{"formula": "HNEt2 adsorbed on Ir(111), with a quarter layer of O in fcc hollows (2×2)", "case": "coverage 0.98 per nm², intact", "xc": "r2SCAN+rVV10", "shortest N_ads–Ir_surf bond distance [Å]": 2.23, "d_min(H···O) for N-H···O hydrogen bonds donated by the adsorbate [Å]": 2.01, "maximum adsorption-induced C–N bond length change [Å]": 0.039, "maximum adsorption-induced C–H bond length change [Å]": -0.018}